First-principles data

Sc3Bi2Te [I4/mmm] / Ziman's formula (on r2SCAN's electron-phonon coupling, with PBEsol's spin-orbit correction) / (1/ρ)(dρ/dT) of the phonon-limited resistivity at room temperature in r2SCAN with any SOC correction 0.356 % per K
Sr2TmBiO6 (11-3) [P2_1/c] / r2SCAN / surface energy σ 1.28 J/m^2
RbLa2Mn2O7 [I4/mmm] / PBEsol+DMFT at 600 K, paramagnetic, with an assumed rate for phonons / DMFT resistivity at 600 K 786 uOhm cm / DMFT Seebeck coefficient at 600 K -14.5 uV/K
SrGeOSe2 (100) [P2_12_12_1] / r2SCAN+rVV10 / surface energy σ 0.65 J/m^2
fluor-topaz (Al2SiO4F2) / Boltzmann equation in r2SCAN / proportion of κL due to wave-like phonon tunnelling at room temperature (Boltzmann equation, r2SCAN) 3.21 % / κL,max/κL,min at room temperature (r2SCAN, BTE) 1.16 / lowest principal lattice thermal conductivity at room temperature from the phonon Boltzmann equation with r2SCAN force constants 22.86 W m-1 K-1 / average frequency-normalised phonon linewidth at room temperature (Boltzmann transport, r2SCAN) 0.63 % / average lattice thermal conductivity at room temperature (r2SCAN) 24.94 W m-1 K-1 [experiment: thermal conductivity 23.4 W/(m K) (topaz, 273 K, natural mineral)]
Mg2Zn2TeSe3 [C2] / HSEsol / static εr 8.1
orthorhombic CaZrO3 [Pnma] / Boltzmann equation in r2SCAN / proportion of κL due to wave-like phonon tunnelling at room temperature (Boltzmann equation, r2SCAN) 15.46 % / κL,max/κL,min at room temperature (r2SCAN, BTE) 1.15 / lowest principal lattice thermal conductivity at room temperature from the phonon Boltzmann equation with r2SCAN force constants 3.98 W m-1 K-1 / average frequency-normalised phonon linewidth at room temperature (Boltzmann transport, r2SCAN) 2.85 % / orientation-averaged phonon thermal conductivity at room temperature from r²SCAN Boltzmann transport calculations 4.34 W m-1 K-1 / r²SCAN κl,avg at room temperature and grain size d = 20 nm 2.5 W m-1 K-1 [experiment: thermal conductivity 4.6 W/(m K) (commercial dielectric ceramic grade)]
HfTe [P4/nmm] / r2SCAN+rVV10 / bulk modulus B 54 GPa
zinc-blende BePo, temperature: 300 / HSE06 / highest principal lattice thermal conductivity at room temperature from the Peierls–Boltzmann equation with the HSE06 hybrid functional 57.24 W m-1 K-1 / HSE06-BTE average κ_lat at room temperature with no isotope scattering 57.24 W m-1 K-1 / four-phonon scattering rate normalized to the total rate for heat-carrying phonons at room temperature (BTE at the HSE06 level) 14.0 % / HSE06 BTE mean free path Λ50 at 50% thermal conductivity accumulation at room temperature 175.0 nm / lattice thermal conductivity along the a axis at room temperature from the Boltzmann transport equation with HSE06 57.24 W m-1 K-1 / HSE06 phonon thermal conductivity in the b direction at room temperature from Boltzmann transport theory 57.24 W m-1 K-1
MgHgO2 [R-3m] / a photodiode's simulation (drift-diffusion, with HSE06's gap and AMSET on r2SCAN's bands) / photodiode f_3dB 6.31 GHz / bandwidth × quantum efficiency 6.31 GHz / J_sat 272.4 A/cm² / quantum efficiency under 193 nm illumination 100 %
BaSrMn2O6 [P6_3/mmc] / r2SCAN+U / calculated density 5.86 g/cm³ / formation energy ΔEcp relative to the most competing phases 2 meV/atom
Li2MgSnS4 [I-4] / r2SCAN / BTE-calculated LTC along the a axis at room temperature using r2SCAN 8.92 W m-1 K-1 / lattice thermal conductivity along the b axis at room temperature (BTE, r2SCAN) 8.92 W m-1 K-1 / phonon thermal conductivity along the c axis at room temperature from r2SCAN Boltzmann transport calculations 10.96 W m-1 K-1 / phonon mean free path at 50% cumulative lattice thermal conductivity at room temperature (BTE, r2SCAN) 89.2 nm / isotopically pure average lattice thermal conductivity at room temperature (r2SCAN, BTE) 10.02 W m-1 K-1 / four-phonon contribution to the total scattering rate of heat-carrying phonons at room temperature (BTE, r2SCAN) 10.3 %
ZnTiF6 [R-3] / r2SCAN / volume per atom 12.9 Å³ per atom
Sc8TiN6 [R-3] / Meep, on r2SCAN / wire-grid polarizer extinction ratio at 365 nm 8.4 dB / wire grid polarizer transmission (365 nm) 69 %
ScInSe3 [Cmc2_1] / HSE06+D3 / volume per atom 25.3 Å³ per atom
InSiS3 [P-31m], temperature: 300, mass of: In, mass: 54.9 / Boltzmann equation in the hybrid HSE06+D3, with In's mass set to 54.9 (remark: relaxed again to a c axis 7% shorter than its try's) / average lattice thermal conductivity at room temperature from the Boltzmann transport equation (HSE06, mass of one element changed) 7.26 W m-1 K-1 / lattice thermal conductivity along the most conductive direction at room temperature from the Boltzmann transport equation (HSE06, atomic mass of one element changed) 9.37 W m-1 K-1 / lattice thermal conductivity along the least conductive direction at room temperature (BTE, HSE06, atomic mass of one element changed) 3.05 W m-1 K-1 / HSE06 BTE anisotropy factor of κ_lat (max/min over directions) at room temperature with the mass of one atomic species changed 3.08 / average isotopically pure lattice thermal conductivity at room temperature (BTE, HSE06, atomic mass of one element changed) 7.30 W m-1 K-1 / mean relative phonon linewidth at room temperature (BTE, HSE06, one element's mass changed) 1.53 %